DFT results

trigonal ordered MnS0.5Te0.5 (P3m1, trigonal)
functional: PW91
remark: not the ground state
net spin moment: 2.4 Bohr magnetons per atom